Formula, Space group, Case, Theory, Remark, Result
H3 K1 O8 Se2, #14, "F on the O site (F_O), position 4e, fractional coordinates 0.38, 0.22, 0.88, with the crystal's decomposition phases as atomic reservoirs", r2SCAN with HSE06 band edges, -, energy of defect formation with the Fermi level at the gap centre 0.78 eV
cotunnite-type CaH2, #62, Mg on the Ca site (Mg_Ca), hybrid DFT (HSE06), -, (2+/0) thermodynamic transition level above the valence band edge 1.15 eV; (2+/0) thermodynamic transition level below the conduction band edge 2.91 eV
YNiPb, Pnma, "(001) surface, ending in Y over NiPb", DFT (r2SCAN), -, outward shift δz of outer Y atoms with respect to mid-slab -0.36 Å
BiSbTe3, P2/m, "Te vacancy, site 2n at 0.28 0.5 0.36", r2SCAN+rVV10 with HSE06 band edges, further charges may be stable, (2+/0) thermodynamic transition level above the valence band edge 0.22 eV; (2+/0) thermodynamic transition level below the conduction band edge 0.41 eV
Zr5Ga3, P63/mcm, "Ga and Zr on each other's sites, charge: 0", DFT (r2SCAN), -, formation energy of a close antisite pair 2.43 eV
Lu2Sn2O7, Fd-3m, Lu vacancy, hybrid DFT (HSE06), further charges may be stable, (3+/2+) thermodynamic transition level above the valence band edge 0.04 eV; (3+/2+) thermodynamic transition level below the conduction band edge 4.37 eV; (2+/0) thermodynamic transition level above the valence band edge 0.61 eV; (2+/0) thermodynamic transition level below the conduction band edge 3.80 eV; (0/3−) thermodynamic transition level above the valence band edge 1.28 eV; (0/3−) thermodynamic transition level below the conduction band edge 3.13 eV
GaAl7N8, Cm, Mg on Ga's site, DD-RSH-CAM, further charges may be stable, "E_ZPL (electron capture, initial charge 0) 4.74 eV; structural relaxation energy after a defect of charge 0 captures an electron 0.89 eV; ⟨ħω⟩ (e⁻ capture, initial q = 0) 74 meV; Huang–Rhys factor (lower bound) for electron capture in the 0 charge state 12.0; classical energy barrier to non-radiative electron capture by the defect in charge state 0 4.19 eV; PL peak position for radiative electron capture by the 0 charge state 3.85 eV"
B2 Fe1 (110) surface, #62, "outermost layer B, subsurface FeB, from the bulk band edges", DFT (r2SCAN), -, electron affinity χ 4.10 eV